Simulation summary

Crystal; Symmetry; Case; Theory; Result
BiLa2N; P4/nmm, No. 129; (100)-oriented surface, film thickness 7.2 Å; GGA-PBEsol; γ_surf 0.96 J m-2
Al4Ni7Pt; Pm, No. 6; -; PET-OMat-S (machine-learned potential); bulk elastic modulus 176 GPa
Ti3In3Al2; P-62m; (10-10) surface, 19.2 Å film; GGA-PBEsol; work function φ 3.93 eV
Ga2MgTe4; I-42m, No. 121; (101)-oriented surface, film thickness 10.7 Å; HISS; computed band-gap energy 2.15 eV